Calculated properties

r2SCAN run on Ba5Pt2Au in Cmcm finished: Ba 5p electron count per atom (filled states) = 6.0, DOS-weighted average of E − E_F over occupied Ba 5p states = -14.24 eV, Pt 5d electron count per atom (filled states) = 9.5, DOS-weighted average of E − E_F over occupied Pt 5d states = -2.89 eV, Au 5d electron count per atom (filled states) = 9.9, DOS-weighted average of E − E_F over occupied Au 5d states = -4.81 eV
r2SCAN run on VMnCoGa in P-43m finished: V 3d electron count per atom (filled states) = 3.9, DOS-weighted average of E − E_F over occupied V 3d states = -1.98 eV, Mn 3d electron count per atom (filled states) = 5.8, DOS-weighted average of E − E_F over occupied Mn 3d states = -2.19 eV, Co 3d electron count per atom (filled states) = 7.9, DOS-weighted average of E − E_F over occupied Co 3d states = -2.11 eV
r2SCAN run on ZrNi2Pt in I-4m2 finished: Zr 4d electron count per atom (filled states) = 3.2, DOS-weighted average of E − E_F over occupied Zr 4d states = -2.96 eV, Ni 3d electron count per atom (filled states) = 8.9, DOS-weighted average of E − E_F over occupied Ni 3d states = -1.55 eV, Pt 5d electron count per atom (filled states) = 8.9, DOS-weighted average of E − E_F over occupied Pt 5d states = -3.76 eV
r2SCAN run on La2PtSi3 in P6/mmm finished: La 5d electron count per atom (filled states) = 2.1, DOS-weighted average of E − E_F over occupied La 5d states = -2.52 eV, La 4f electron count per atom (filled states) = 0.2, DOS-weighted average of E − E_F over occupied La 4f states = -2.00 eV, Pt 5d electron count per atom (filled states) = 8.9, DOS-weighted average of E − E_F over occupied Pt 5d states = -3.91 eV
r2SCAN+rVV10 run on Tl2PbHgCl6 in R3 finished: Hg 5d electron count per atom (filled states) = 10, mean energy of the filled mercury 5d states measured from the valence band edge = -5.76 eV, Cl 3p electron count per atom (filled states) = 5.5, mean energy of the filled chlorine 3p states measured from the valence band edge = -2.12 eV
r2SCAN run on Na4EuGe2S6 in C2 finished: Eu 5d electron count per atom (filled states) = 1.3, Eu 4f electron count per atom (filled states) = 6.9, mean energy of the filled europium 4f states measured from the valence band edge = -0.05 eV, Ge 4s electron count per atom (filled states) = 1.2, mean energy of the filled germanium 4s states measured from the valence band edge = -11.40 eV, Ge 4p electron count per atom (filled states) = 2.3
r2SCAN run on Sc4MgNi in F-43m finished: Sc 3d electron count per atom (filled states) = 1.9, DOS-weighted average of E − E_F over occupied Sc 3d states = -1.15 eV, Ni 3d electron count per atom (filled states) = 8.9, DOS-weighted average of E − E_F over occupied Ni 3d states = -2.25 eV
r2SCAN+rVV10 run on C13H9NO3 in P-1 finished: N 2p electron count per atom (filled states) = 3.2, mean energy of the filled nitrogen 2p states measured from the valence band edge = -5.84 eV